Si(100)-(2×1), with one Cl on each dimer atom, one impact of a neutral 15 eV Ar atom, incident along the normal, aimed at a point 0.1 Å from the highest Si atom, on a line that passes 0.75 Å from Cl 1.9 Å above the top and 0.10 Å from Si at the top, slab at 0 K
functional: r²SCAN+rVV10 on r²SCAN geometries
remark: not checked against measurements; one trajectory, not a mean
lasting energy change (of the relaxed slab and whatever left it, at rest, over the untouched slab and the free projectile): 4.40 eV

clean m-HfO$_{2}$($\bar{1}$11), one impact of a neutral 25 eV Cl atom, incident along the normal, on a line that passes 0.80 Å from O 1.2 Å below the top and 1.59 Å from Hf 1.2 Å below the top, slab at 0 K
functional: RPBE on r²SCAN geometries
remark: not checked against measurements; one trajectory, not a mean
lasting energy change (of the relaxed slab holding the Cl and whatever left it, at rest, over the untouched slab and the free projectile): 0.22 eV